Calculated properties

At the r2SCAN+rVV10 level, a free-standing (010) film of 4 cation layers cut from polar orthorhombic (Pca21) ZrO2 (polar axis c, with 2 × (O replaced by 2 F) on each face per 27 Å² cell) (remark: not checked against measurements; it may have no barrier to the lower form; only metastable) shows a surface stress along the cell's 5.08 Å edge (positive if tensile) of 0.43 N/m, a surface stress perpendicular to the cell's 5.08 Å edge (positive if tensile) of 1.41 N/m and a magnitude of the shear surface stress along the cell's 5.08 Å edge of 0.00 N/m.